lanthanum orthotantalate (Pbca, orthorhombic), (001) plane strained biaxially by +2.4%, remaining dimensions unchanged
functional: r2SCAN meta-GGA
CBM effective mass: 0.88 m_e

Mg2SrF6 (C2/m, monoclinic)
functional: DFT (PBEsol)
CBM effective mass: 0.55 m_e

magnesium pyrovanadate (P-1, triclinic), uniaxial strain ∥ [010]: +1%
functional: HSE06 hybrid DFT
remark: doubtful
CBM effective mass: 4.09 m_e

Ga4BP5 (R3m, rhombohedral), 3 GPa
functional: HSE06 hybrid DFT
CBM effective mass: 0.26 m_e

Al2MgGeO6 (R3, rhombohedral)
functional: HSE06 hybrid DFT
CBM effective mass: 0.40 m_e

cooperite (platinous sulfide), -1.5% (001) biaxial strain
functional: DFT-LDA
remark: doubtful: the gap is so narrow that the bands may be inverted
CBM effective mass: 1.10 m_e

BeCdPb2Se4 (P3m1, trigonal)
functional: r2SCAN meta-GGA
CBM effective mass: 0.76 m_e

C6H6N2O4S (Cc, monoclinic), applied [001]–[010] shear of +1.5%
functional: rVV10
remark: doubtful: the cell isn't fully relaxed
CBM effective mass: 5.95 m_e

C4H20Cl6Ir2O6 (P-1), +3% uniaxial strain along [100]
functional: r2SCAN+D3(BJ)
remark: doubtful
CBM effective mass: 4.16 m_e

Sr2Ba2Se3Te (I4/mmm, tetragonal), 8 GPa
functional: DFT-LDA
CBM effective mass: 0.31 m_e

ZnCdMg4S6 (P2/m, monoclinic)
functional: r2SCAN+D4
CBM effective mass: 0.33 m_e

Al2NaLiSe4 (I-42m, tetragonal), in the unit cell of LiAgAl2Se4
functional: r2SCAN meta-GGA
CBM effective mass: 0.24 m_e

LaFCl2 (R3m, rhombohedral), uniaxial strain ∥ [1-100]: +0.5%
functional: PBEsol+D3
remark: doubtful: it relaxed to a cell whose proportions differ from the given one's by over 8%
CBM effective mass: 8.06 m_e

C12H16CdN2S8 (C2/m, monoclinic), -0.8% (010) biaxial strain
functional: r2SCAN+rVV10
remark: doubtful
CBM effective mass: 1.64 m_e

TaSn2AlO6 (Fm-3m, cubic)
functional: DFT (PBEsol)
CBM effective mass: 0.23 m_e

C10H24Cu2N4O8 (P-1, triclinic), 1 GPa
functional: SCAN+rVV10
remark: not the ground state; doubtful
CBM effective mass: 4.94 m_e

brannerite-type ZnV2O6 (C2/m), +3% biaxial strain in the (010) plane
functional: DFT (PBEsol)
remark: doubtful
CBM effective mass: 1.62 m_e

GeSb4S7 (P-3m1, trigonal), (0001) plane strained biaxially by +1.5%, remaining dimensions unchanged
functional: EV93
CBM effective mass: 0.28 m_e

CaSbSe3 (R-3, rhombohedral)
functional: rev-vdW-DF2
CBM effective mass: 0.64 m_e

LiNb3O8 (P21/c)
functional: optB88-vdW
remark: doubtful
CBM effective mass: 2.27 m_e

As2SSe2 (C2/m, monoclinic)
functional: rMS-RPBEl
CBM effective mass: 0.16 m_e

WZnCd2O6 (P2_1/c, monoclinic), applied [001]–[010] shear of +1.5%
functional: DFT (PBEsol)
remark: doubtful
CBM effective mass: 0.69 m_e

C12H10Cl2CdN2O4 (P-1, triclinic)
functional: HSE06+D3(BJ)
remark: doubtful
CBM effective mass: 6.04 m_e

K4CuAgSbBi (Cm), +0.5% uniaxial strain along [001]
functional: EV93
CBM effective mass: 0.36 m_e

C5H4N2O2 (P2_1/m, monoclinic), [010] axis strained by -3%, remaining dimensions unchanged
functional: optB88-vdW
remark: doubtful: the result may have an error that comes from the set-up or the analysis
CBM effective mass: 3.17 m_e

GaCuSi2O6 (R3, rhombohedral), -2% (0001) biaxial strain
functional: rSCAN
CBM effective mass: 0.38 m_e

rubidium bromide (R3m, rhombohedral)
functional: r2SCAN+D3(BJ)-ATM
CBM effective mass: 0.39 m_e

CdPb3S3Se (R3m, rhombohedral)
functional: DFT (PBEsol)
CBM effective mass: 0.23 m_e

Ti2SnSrO6 (R3, rhombohedral), in the unit cell of SrSnHf2O6
functional: DFT-LDA
remark: doubtful
CBM effective mass: 3.56 m_e

Li2Sr2STeF2 (P4mm, tetragonal)
functional: DFT-LDA
CBM effective mass: 0.43 m_e

Mo2HfSe8 (P-3m1, trigonal)
functional: HSE03+SOC
remark: doubtful
CBM effective mass: 0.70 m_e

SnCdZn2O4 (Imm2, orthorhombic)
functional: r2SCAN meta-GGA
remark: doubtful
CBM effective mass: 0.67 m_e